Calculated properties

When a (1 0 0) slab of SrLa$_2$Se$_4$ (I$\bar{4}$2d) is calculated with the study of adsorption in HSE06 (starting from r2SCAN+rVV10's structures), the CO adsorption energy (HSE06) is -0.23 eV.